When substitutional Au on the Ta site in amorphous Ta4N5 (site-averaged) is calculated with RPBE on r²SCAN geometries (remark: not checked against measurements; a learned potential made the glass), the substitution energy relative to bulk Au and bulk Ta is 2.68 eV.
We ran PBE0-D3(BJ)//ωB97X-D3(BJ) on the gas-phase dissociative electron attachment e⁻ + AlH(OMe) → AlH⁻ + OCH3 (remark: not checked against measurements) and found that its thermochemical threshold Eth(0 K) is 3.05 eV.
We ran PBEsol on HSE06 geometries on the point defect Pt_Si in β-Si3N4 (q = -3, S = 1/2, approximately C1 symmetry) and found that its total spin population on the N atoms is 0.39 electrons, its total spin population on the Pt atoms is 0.53 electrons and its total spin population on the Si atoms is 0.08 electrons.
We ran HSE06-D3(BJ) on r²SCAN+rVV10 geometries on an antiparallel bilayer of CdI2-type CaCl2 on InSe in AbbA AcB stacking (stacking written from the bottom layer up, anion sites capitalized, lattice mismatch fully accommodated by strain) (remark: not checked against measurements) and found that its electrostatic potential difference (vacuum above minus vacuum below) is 53.8 mV.
When the gas-phase reaction GaMe2(OtBu) → GaMe2 + OtBu is calculated with a collision-limit estimate on ωB97M-V//PBE0-D3(BJ) (remark: not checked against measurements), the log10 of an upper bound on the high-pressure rate constant in s⁻¹ at 200 °C is -24.7, the log10 of an upper bound on the high-pressure rate constant in s⁻¹ at 300 °C is -17.0 and the log10 of an upper bound on the high-pressure rate constant in s⁻¹ at 400 °C is -11.6.
Experimentally, PtSi (Pnma) has a work function of 4.97 eV. When the (100) facet of orthorhombic PtSi (platinum silicide) (Pnma) (outer planes as cut: Pt/Pt/Si/Si at depths of 0.0/0.1/1.0/1.9 Å, axes: 5.7 × 3.6 × 6.0 Å) is calculated with rev-vdW-DF2 (remark: not checked against measurements), the work function Φ is 5.45 eV.
When the reaction O-H* + Hf(OtBu)4 → O-Hf(OtBu)3* + tBuOH (Hf(OtBu)4 = tetrakis(tert-butoxo)hafnium) at a full inhibitor layer of ethanol (bound by EtOH + OH* → C2H5O* + H2O; 5.9 per nm²) on a-HfO2 (6.7 OH/nm²) (A = 1.19 nm², P = 10 Pa) is calculated with transition-state theory on optB88-vdW//r²SCAN+rVV10 (remark: not checked against measurements; a lower path may exist; crowded by its periodic images; from a constrained structure, not a true saddle; one patch of a glass that a learned potential made; with estimated vibrations), the log10 of the rate constant from the adsorbed state in s⁻¹ at 250 °C is -46.5.
We ran LDA on Pca2₁ Hf0.5Zr0.5O2 with 9.38% Ti on the cation sites (zero external stress, random alloy modelled by one Zr15Hf14Ti3O64 SQS) and found that its direction-averaged clamped-strain static permittivity is 26.1, its long-axis (a) static dielectric constant, strain-clamped is 22.6, its low-frequency dielectric constant along [010], clamped cell is 28.4 and its clamped static relative permittivity along the polar axis c is 27.3.
We ran LAK + Boltzmann transport with a constant relaxation time on orthorhombic BaIn2 intermetallic (Imma) (r2SCAN-relaxed structure, a < b < c) (remark: the same calculation in r2SCAN missed its lab check on Hall coefficients for a constant mean free path) and found that its weak-field ordinary Hall coefficient at 295 K with the magnetic field along the a axis is 12.1 ×10⁻¹⁰ m³/C, its ordinary RH at 295 K (H ∥ b, low-field limit, negative if electron-like) is 42.4 ×10⁻¹⁰ m³/C, its low-field ordinary Hall coeff. (295 K, B ∥ c, n-type negative) is 19.0 ×10⁻¹⁰ m³/C and its directionally averaged low-field Hall coefficient R0 at T = 295 K is 24.5 ×10⁻¹⁰ m³/C.
When ion-pair production in the gas phase (e + WF5Cl → WF4Cl⁺ + F⁻ + e) is calculated with CCSD(T)//ωB97X-D3(BJ) (remark: not checked against measurements; some of this molecule's thresholds have a large triples correction), the thermochemical threshold Eth(0 K) is 10.19 eV.
When a surface Rh atom (bonded to 9 Rh, and to O of the adsorbate; 0.1 Å above the adsorbate-free surface's top heavy atom) beside intact adsorbed iPrOH on bare Rh(111) surface (adsorbed at a surface density of 1.01 × 10¹⁴ per cm²) is calculated with r²SCAN on r²SCAN+rVV10 geometries, the atoms-in-molecules (AIM) charge on Rh in the ground state is 0.11 e and the QTAIM charge of Rh in the presence of the core hole, including the hole's charge is -0.01 e.
We ran r²SCAN+rVV10 on the reaction O-Zr(NMe2)3* + H → O-Zr(NMe2)2(NMeCH2)* + H2 (hydrogen abstraction by a radical; following O-H* + Zr(NMe2)4 → O-Zr(NMe2)3* + HNMe2; the grafted Zr is bonded to one O and one OH of the surface) on silanol-terminated SiO2(101) in the α-cristobalite structure, αOH = 4.9 OH/nm² (single silanols only) (surface cell area 1.63 nm²) and found that its ΔE_ZPE of adsorption, prior to reaction is -0.01 eV and its zero-point vibrational contribution to the energy of reaction, from isolated reactants to isolated products is -0.09 eV.
When 3-layer MoS2 with AbA CaC AcA stacking (stacking order: bottom → top, anions: uppercase) is calculated with r²SCAN+rVV10 (remark: not checked against measurements), the absolute Γ-point VBM position (referenced to the vacuum above) is -5.582 eV, the layer 1 character of the valence-band maximum (bottom layer = 1) is 27 %, the layer 2 character of the valence-band maximum (bottom layer = 1) is 56 %, the layer 3 character of the valence-band maximum (bottom layer = 1) is 17 %, the conduction band edge at K with respect to the vacuum level above the slab is -4.386 eV and the fraction of the CBM probability density in layer 1 from the bottom is 0.00 %.
We ran binary-encounter-Bethe (BEB) theory on Hartree-Fock orbitals with an ωB97M-V threshold on gaseous ZnMe(OiPr) (name: isopropoxo(methyl)zinc) (remark: not checked against measurements) and found that its electron collisional ionisation rate coefficient in a Maxwellian plasma with kT_e = 2 eV is 3e-16 m³/s, its electron collisional ionisation rate coefficient in a Maxwellian plasma with kT_e = 3 eV is 2.5e-15 m³/s, its electron collisional ionisation rate coefficient in a Maxwellian plasma with kT_e = 5 eV is 1.7e-14 m³/s and its electron collisional ionisation rate coefficient in a Maxwellian plasma with kT_e = 10 eV is 9.5e-14 m³/s.
When an O atom (bonded to 4 In; 3.97 Å from the defect) at an O vacancy holding two H (charge 0; as two H on metals; the missing O was bonded to 4 In; nearest metals In at 1.8 Å, In at 2.4 Å, In at 2.5 Å, In at 3.1 Å and In at 3.7 Å) in non-crystalline In2O3 is calculated with LAK on r²SCAN geometries (remark: such values missed their lab check; a learned potential made the glass), the ¹⁷O NMR quadrupolar coupling parameter C_Q is 1.46 MHz.
When the reaction CH3C(CH2)(CH3)N* → CH3C(CH2)CH3* + N* on Mo(110) is calculated with harmonic transition-state theory on rev-vdW-DF2 (remark: this method missed its lab check on barriers), the log10 of the forward rate constant in s⁻¹ at 200 °C is 6.8, the log10 of the forward rate constant in s⁻¹ at 300 °C is 8.0, the log10 of the forward rate constant in s⁻¹ at 400 °C is 8.8 and the log10 kb (s⁻¹ per site, unit coverages) at 300 °C is 3.5.
When AlHCl2* → AlHCl* + Cl* on Ir(111) is calculated with RPBE//rev-vdW-DF2 (remark: a bond is so stretched that an adsorbate may be little more than its pieces), the activation energy from the adsorbed reactant is 0.38 eV.
When the Si vacancy on Si-terminated fluorite CoSi2(111) (ideal cut, lowest-energy termination) is calculated with r2SCAN (remark: not checked against measurements; the vibrations may not be converged with the k-points; the vibrations' electronic state is unsure; this ideal face wouldn't be stable in equilibrium), the Vineyard attempt frequency ν* is 9.9 THz.
When the aqueous cleavage of the Ga-As bond of Ga(OH)2(H2O)-AsH2 (a cluster model of GaAs) by OH⁻ (2 further explicit waters, etchant at 1 mol/L, hydrolysis) is calculated with ωB97M-V/SMD//B3LYP-D4 (remark: this method missed its lab check; includes the metal's uptake of water; the metal may hold too few waters), the Gibbs energy change ΔG for forming the prereaction complex from the separated reactants at 25 °C is -56.6 kJ/mol, the ΔG‡ of the first step (concerted Ga–O formation and Ga–As cleavage) measured from the separated reactants at 25 °C is 32.0 kJ/mol, the Gibbs energy of the intermediate relative to the separated reactants (with the bond broken and no new group other than water on the metal, 25 °C) is 15.9 kJ/mol, the Gibbs free energy of the second transition state (H transfer) relative to the separated reactants at 25 °C is 17.9 kJ/mol and the free energy of the product complex with respect to the isolated reactants at 25 °C is -55.4 kJ/mol.
We ran r²SCAN-D4//ωB97X-D3(BJ) on the ionizing collision of an electron with a free TiH2F2 molecule producing TiH2F + F⁺ + 2e (remark: not checked against measurements) and found that its thermochemical threshold Eth(0 K) is 23.88 eV.
When the gas-phase dissociative ionization e⁻ + AlPhCl2 → AlCl2 + Ph⁺ + 2 e⁻ is calculated with ωB97M-V//ωB97X-D3(BJ) (remark: not checked against measurements), the thermochemical threshold Eth(0 K) is 12.20 eV.
When the reaction HF(g) → HF(surface, split or whole) on originally bare (0001) face of alpha-Al2O3 after uptake of 5.1 HF molecules per square nanometer (surface unit cell of 1.37 nm²) is calculated with RPBE//r²SCAN+rVV10 (remark: not checked against measurements; a rebuilt layer, which a real surface needn't reach), the avg. reaction energy, zero to current coverage is -1.89 eV and the avg. reaction energy, initial coverage 2.9 nm⁻², final coverage as stated is -1.78 eV.
When interstitial Ti in Si2ON2 (Cmc21) is calculated with HSE06 (remark: a lower state may be missing; this method missed its lab check on levels), the ZPL for capture of a valence-band hole (initial charge state +1) is 3.76 eV, the relaxation energy for hole capture in charge state +1 is 0.80 eV, the ⟨ħω⟩ (h⁺ capture, initial q = +1) is 81 meV, the lower bound to the Huang-Rhys S factor for hole capture at a centre in charge state +1 is 9.9, the ΔEb (classical, nonradiative hole capture, q = +1) is 2.73 eV and the peak photon energy emitted if hole capture by the +1 charge state is radiative is 2.96 eV.
When substitutional defect O_Se in an unsupported GaSe sheet one monolayer thick is calculated with rev-vdW-DF2 (remark: not checked against measurements), the neutral defect formation energy referenced to O2 gas and solid Se is -1.46 eV.
When an O atom (bonded to 1 In and 3 Zn; 2.53 Å from the defect) at interstitial H (charge -1; as H on metal; nearest metals Zn at 1.6 Å, In at 1.9 Å, Zn at 2.4 Å, Zn at 2.7 Å and In at 2.8 Å) in amorphous In-Zn-O with In:Zn = 1:1 is calculated with LAK on r²SCAN geometries (remark: such values missed their lab check; a learned potential made the glass; usually not the lowest form at this charge), the ¹⁷O NMR quadrupolar coupling parameter C_Q is -1.75 MHz.
When the point defect Be_C in 4H-SiC (cubic-like C lattice site (k), N↑ − N↓ = 2 at charge +2 and 3 at charge +1 (moments in μB), local-minimum but not lowest-energy structure at charge +2) is calculated with HISS (remark: it has rearranged away from the named sites; one charge is never the lowest (negative U)), the total mass-weighted distortion ΔQ (+2/+1) is 6.00 amu^½ Å and the largest shift in atomic position between the relaxed +2 and +1 charge states is 1.80 Å.
We ran ωB97M-V/SMD//B3LYP-D4 on the third intermediate in the aqueous cleavage of the Si-N bond of Si(NH2)2(OH)-NHSiH3 (a cluster model of silicon nitride) by HCl (3 further explicit waters, etchant at 1 mol/L, its parts already together, associative path; at this point: adduct) and found that its Si-N Wiberg bond order (bond to the leaving group) is 0.41, its IAO-derived charge of the silicon center is 1.67 e, its IAO partial charge of the leaving nitrogen atom is -0.92 e and its Wiberg bond index of the newly formed Si–Cl bond is 0.44.
We ran r²SCAN+rVV10 on rescaled PBEsol geometries on the [001] step on the (110) surface of cubic W (Im-3m) (non-reconstructed (320) vicinal slab, 1 ML step height, 11.2 Å terrace width) (remark: such dipoles came out smaller than the few measured ones) and found that its step dipole moment per repeat unit (positive when it reduces the work function) is 0.331 D.
When an In atom (neighbours O at 2.03, 2.13, 2.15, 2.17 and 2.24 Å; nearest metal Ga at 3.17 Å; 4.13 Å from the defect) at an O vacancy (charge +1; the missing O was bonded to 1 In, 2 Ga and 1 Zn; nearest metals Ga at 1.9 Å, Zn at 2.0 Å, In at 2.3 Å, Ga at 2.5 Å and Ga at 3.1 Å) in In-Ga-Zn oxide (amorphous, 1:2:1 metal atomic ratio) is calculated with HSE06 on r²SCAN geometries (remark: not checked against measurements; a learned potential made the glass; this method's Ga and In couplings were 30 to 70% too small in two measured radicals; the isotropic part lacks core polarization; this form is never the stable one in HSE06), the A_iso(¹¹⁵In) is 126 MHz, the ¹¹⁵In HFCC (smallest-magnitude principal component) is 124 MHz, the ¹¹⁵In HFCC (intermediate-magnitude principal component) is 125 MHz and the largest-magnitude eigenvalue of the In-115 hyperfine matrix is 130 MHz.
We ran PBEsol on Zr3Te (I-4) (r2SCAN structure) and found that its (ρ₀λ)_a, constant mean free path is 40.8 ×10⁻¹⁶ Ω m², its c-axis ρ₀λ figure of merit in the constant-mean-free-path approximation is 41.7 ×10⁻¹⁶ Ω m² and its ratio λ/⟨σ⟩ of mean free path to direction-averaged conductivity (constant λ) is 41.1 ×10⁻¹⁶ Ω m².
We ran HSE06 + Boltzmann transport with a constant mean free path on CaAg2Ge2 (I4/mmm) (r2SCAN structure) (remark: not checked against measurements) and found that its transverse orbital magnetoresistance Δρ/ρ at Bλ = 100 T nm (averaged over three axes) is 0.66 %, its transverse orbital magnetoresistance Δρ/ρ at Bλ = 1000 T nm (averaged over three axes) is 22 %, its longitudinal orbital magnetoresistance Δρ/ρ at Bℓ = 100 T nm, averaged over three axes is 0.30 % and its longitudinal orbital magnetoresistance Δρ/ρ at Bℓ = 1000 T nm, averaged over three axes is 12 %.
When a Ga atom (bonded to 4 O at 1.82 to 1.87 Å) (the higher in coupling of 2 such) in amorphous InGaZnO4 of low density (5.24 g/cm³) (defect-free, quenched sample 8) is calculated with LAK on r²SCAN geometries (remark: such values missed their lab check; a learned potential made the glass), the ⁷¹Ga C_Q is 7.1 MHz.